Relaxed structures from a DFT study of the reaction GeH3* → GeH2* + H* (decomposition of an adsorbed fragment; the group's H moves to a surface Si atom that is three or more bonds from its site) at the two atoms of one dimer (Si-GeH3 and Ge-H) on otherwise clean Si(001)-2×1

They can include metastable forms and reference structures, such as a clean host or a free molecule. Learned potentials proposed many of the starting structures, and made any amorphous part.

A slab (Ge2H36Si111), relaxed in r2SCAN+rVV10 with the first 64 atoms held:
149
Lattice="15.3748 0 0 0 15.3748 0 0 0 25" pbc="T T F"
H 1.922 0.789 6
H 5.766 0.789 6
H 9.609 0.789 6
H 13.453 0.789 6
H 1.922 3.055 6
H 5.766 3.055 6
H 9.609 3.055 6
H 13.453 3.055 6
H 1.922 4.633 6
H 5.766 4.633 6
H 9.609 4.633 6
H 13.453 4.633 6
H 1.922 6.899 6
H 5.766 6.899 6
H 9.609 6.899 6
H 13.453 6.899 6
H 1.922 8.476 6
H 5.766 8.476 6
H 9.609 8.476 6
H 13.453 8.476 6
H 1.922 10.742 6
H 5.766 10.742 6
H 9.609 10.742 6
H 13.453 10.742 6
H 1.922 12.32 6
H 5.766 12.32 6
H 9.609 12.32 6
H 13.453 12.32 6
H 1.922 14.586 6
H 5.766 14.586 6
H 9.609 14.586 6
H 13.453 14.586 6
Si 1.922 1.922 6.968
Si 5.766 1.922 6.968
Si 9.609 1.922 6.968
Si 13.453 1.922 6.968
Si 1.922 5.766 6.968
Si 5.766 5.766 6.968
Si 9.609 5.766 6.968
Si 13.453 5.766 6.968
Si 1.922 9.609 6.968
Si 5.766 9.609 6.968
Si 9.609 9.609 6.968
Si 13.453 9.609 6.968
Si 1.922 13.453 6.968
Si 5.766 13.453 6.968
Si 9.609 13.453 6.968
Si 13.453 13.453 6.968
Si 0 1.922 8.327
Si 3.844 1.922 8.327
Si 7.687 1.922 8.327
Si 11.531 1.922 8.327
Si 0 5.766 8.327
Si 3.844 5.766 8.327
Si 7.687 5.766 8.327
Si 11.531 5.766 8.327
Si 0 9.609 8.327
Si 3.844 9.609 8.327
Si 7.687 9.609 8.327
Si 11.531 9.609 8.327
Si 0 13.453 8.327
Si 3.844 13.453 8.327
Si 7.687 13.453 8.327
Si 11.531 13.453 8.327
Si 3.88 0 9.692
Si 7.654 0 9.694
Si 11.577 0 9.676
Si 15.331 0 9.676
Si 3.884 3.844 9.679
Si 7.647 3.843 9.679
Si 11.562 3.84 9.691
Si 15.346 3.841 9.694
Si 3.883 7.687 9.689
Si 7.639 7.687 9.686
Si 11.567 7.687 9.669
Si 15.337 7.687 9.672
Si 3.883 11.531 9.679
Si 7.647 11.531 9.679
Si 11.562 11.535 9.691
Si 15.346 11.534 9.694
Si 1.906 0 10.94
Si 9.63 0 10.943
Si 1.91 7.687 10.937
Si 9.614 7.687 10.925
Si 1.936 3.849 10.959
Si 9.597 3.844 10.955
Si 1.936 11.526 10.959
Si 9.597 11.53 10.955
Si 13.454 0 11.132
Si 5.765 3.846 11.127
Si 13.453 3.827 11.142
Si 13.45 7.687 11.111
Si 5.765 11.529 11.126
Si 13.452 11.547 11.142
Si 5.767 0 11.155
Si 5.762 7.687 11.16
Si 1.922 1.917 12.275
Si 9.611 1.917 12.28
Si 1.959 5.779 12.273
Si 9.581 5.777 12.255
Si 1.959 9.596 12.273
Si 9.581 9.597 12.254
Si 1.922 13.458 12.275
Si 9.611 13.457 12.279
Si 5.765 1.933 12.547
Si 13.446 5.768 12.515
Si 13.446 9.606 12.515
Si 5.765 13.442 12.547
Si 13.454 1.907 12.561
Si 5.763 5.747 12.552
Si 5.763 9.628 12.551
Si 13.453 13.468 12.561
Si 0.109 1.795 13.814
Si 11.427 1.788 13.821
Si 3.743 2.027 13.807
Si 7.787 2.024 13.808
Si 3.736 5.708 13.802
Si 7.802 5.701 13.777
Si 0.094 5.801 13.761
Si 11.417 5.79 13.754
Si 0.094 9.573 13.762
Si 11.417 9.585 13.753
Si 3.736 9.668 13.802
Si 7.802 9.673 13.776
Si 3.743 13.348 13.806
Si 7.787 13.349 13.809
Si 0.109 13.579 13.814
Si 11.426 13.587 13.821
Si 2.866 0 14.546
Si 1.025 3.809 14.534
Si 10.503 3.796 14.53
Si 1.024 11.565 14.534
Si 10.503 11.579 14.53
Si 8.666 0 14.552
Si 0.815 7.687 14.949
Si 3.215 7.688 14.98
Si 8.261 7.688 14.964
Ge 10.709 7.688 15.051
Si 3.236 3.862 15.23
Si 8.294 3.865 15.222
Si 3.236 11.514 15.229
Si 8.293 11.509 15.222
Si 0.641 0 15.283
Si 10.892 0 15.292
H 3.691 7.688 16.393
H 11.304 7.688 16.465
Ge 7.251 7.697 17.097
H 6.382 8.94 17.334
H 6.422 6.436 17.37

A slab (Ge2H36Si111), relaxed in r2SCAN+rVV10 with the first 64 atoms held:
149
Lattice="15.3748 0 0 0 15.3748 0 0 0 25" pbc="T T F"
H 1.922 0.789 6
H 5.766 0.789 6
H 9.609 0.789 6
H 13.453 0.789 6
H 1.922 3.055 6
H 5.766 3.055 6
H 9.609 3.055 6
H 13.453 3.055 6
H 1.922 4.633 6
H 5.766 4.633 6
H 9.609 4.633 6
H 13.453 4.633 6
H 1.922 6.899 6
H 5.766 6.899 6
H 9.609 6.899 6
H 13.453 6.899 6
H 1.922 8.476 6
H 5.766 8.476 6
H 9.609 8.476 6
H 13.453 8.476 6
H 1.922 10.742 6
H 5.766 10.742 6
H 9.609 10.742 6
H 13.453 10.742 6
H 1.922 12.32 6
H 5.766 12.32 6
H 9.609 12.32 6
H 13.453 12.32 6
H 1.922 14.586 6
H 5.766 14.586 6
H 9.609 14.586 6
H 13.453 14.586 6
Si 1.922 1.922 6.968
Si 5.766 1.922 6.968
Si 9.609 1.922 6.968
Si 13.453 1.922 6.968
Si 1.922 5.766 6.968
Si 5.766 5.766 6.968
Si 9.609 5.766 6.968
Si 13.453 5.766 6.968
Si 1.922 9.609 6.968
Si 5.766 9.609 6.968
Si 9.609 9.609 6.968
Si 13.453 9.609 6.968
Si 1.922 13.453 6.968
Si 5.766 13.453 6.968
Si 9.609 13.453 6.968
Si 13.453 13.453 6.968
Si 0 1.922 8.327
Si 3.844 1.922 8.327
Si 7.687 1.922 8.327
Si 11.531 1.922 8.327
Si 0 5.766 8.327
Si 3.844 5.766 8.327
Si 7.687 5.766 8.327
Si 11.531 5.766 8.327
Si 0 9.609 8.327
Si 3.844 9.609 8.327
Si 7.687 9.609 8.327
Si 11.531 9.609 8.327
Si 0 13.453 8.327
Si 3.844 13.453 8.327
Si 7.687 13.453 8.327
Si 11.531 13.453 8.327
Si 3.88 0 9.692
Si 7.653 0 9.692
Si 11.578 0 9.675
Si 15.33 0 9.675
Si 3.88 3.841 9.672
Si 7.66 3.847 9.687
Si 11.551 3.844 9.7
Si 15.351 3.837 9.686
Si 3.883 7.687 9.688
Si 7.638 7.687 9.687
Si 11.565 7.687 9.673
Si 15.337 7.687 9.669
Si 3.88 11.534 9.672
Si 7.66 11.528 9.687
Si 11.551 11.53 9.7
Si 15.351 11.537 9.685
Si 1.905 0 10.939
Si 9.629 0 10.939
Si 1.91 7.687 10.934
Si 9.609 7.687 10.932
Si 1.936 3.847 10.956
Si 9.597 3.877 10.998
Si 1.936 11.529 10.955
Si 9.597 11.496 10.998
Si 13.454 0 11.131
Si 5.761 3.834 11.108
Si 13.461 3.815 11.123
Si 13.453 7.687 11.107
Si 5.761 11.541 11.108
Si 13.461 11.56 11.123
Si 5.767 0 11.155
Si 5.761 7.687 11.159
Si 1.922 1.916 12.273
Si 9.614 1.919 12.278
Si 1.958 5.778 12.267
Si 9.578 5.829 12.325
Si 9.577 9.545 12.325
Si 1.957 9.598 12.267
Si 1.922 13.459 12.273
Si 9.614 13.455 12.278
Si 5.764 1.933 12.544
Si 5.75 5.725 12.525
Si 13.463 5.747 12.486
Si 5.75 9.65 12.525
Si 13.464 9.628 12.486
Si 5.764 13.442 12.544
Si 13.454 1.906 12.558
Si 13.454 13.469 12.558
Si 0.109 1.796 13.813
Si 11.426 1.785 13.819
Si 3.743 2.028 13.805
Si 7.788 2.019 13.805
Si 3.736 5.704 13.791
Si 7.745 5.712 13.808
Si 0.095 5.799 13.754
Si 11.468 5.791 13.754
Si 0.095 9.575 13.754
Si 11.468 9.585 13.753
Si 3.735 9.672 13.791
Si 7.745 9.661 13.808
Si 3.743 13.349 13.804
Si 7.788 13.355 13.805
Si 0.109 13.579 13.812
Si 11.426 13.59 13.82
Si 2.866 0.001 14.544
Si 1.027 3.809 14.53
Si 10.523 3.8 14.535
Si 1.026 11.565 14.53
Si 10.522 11.576 14.535
Si 8.674 -0.001 14.554
Si 0.818 7.687 14.94
Si 3.225 7.688 14.966
Si 7.682 7.687 15.062
Si 3.238 3.863 15.226
Si 8.311 3.86 15.202
Ge 11.454 7.688 15.211
Si 3.237 11.513 15.225
Si 8.311 11.513 15.202
Si 0.641 -0.001 15.28
Si 10.901 0.001 15.302
H 12.787 7.688 15.992
H 3.703 7.688 16.378
Ge 9.465 7.688 16.609
H 9.505 6.442 17.495
H 9.504 8.933 17.496
